Calculated properties

Mg2GaAl3O8 (R-3m), neutral Al-on-Mg antisite, 28-atom cell | GGA-PBEsol | calculated largest Eg near the Fermi energy: 3.938 eV | calculated E_LUMO − E_HOMO: 0.000 eV